First-principles data

Cd₃SeTe₂ (space group No. 157) was studied in Stillinger-Weber (force field), where its volume equals 31.8 Å³ per atom.
Sr4Se3S (space group Pm-3m) was studied in DFT (LDA), where its volume equals 28.1 Å³ per atom.
Al₉Sr₄Ba (space group No. 166) was studied in DFT-PBE, where its volume equals 25.9 Å³ per atom.
CsK3 (space group Fm-3m) was studied in SCAN, where its volume equals 84.5 Å³ per atom.